LDA gives a Sn2CuPt(10-10) slab [No. 164] (10.6 Å slab) a work function of 4.61 eV.
PBEsol predicts that a VLiO2(11-20) slab [No. 166] (6.9 Å slab) has a surface energy of 1.59 J/m2.
SevenNet-0 (machine-learned potential) gives GeSiO4 [Cmmm] a volume of 8.9 Å³/atom.
PBE+D3 gives a two-dimensional crystal of CdI2-type SnSe2 (4L) a cleavage energy of 0.35 J/m2.
PBEsol gives the (001) surface of WMo2 [Fmmm] (20.0 Å film) a surface energy of 3.16 J/m2.
PBEsol gives the (001) surface of YN [Fm-3m] (9.6 Å film) an electron affinity of 3.07 eV.
PBE predicts that SnSiO4 [P21] (remark: doubtful) has a hole mass (harmonic mean over directions) of 5.601 m_e.
MACE-MPA-0 (machine-learned potential) predicts that neutral V_O in La2O2Se [No. 164] (relative to the pure elements, supercell of 30 atoms) has a defect formation energy of 6.32 eV.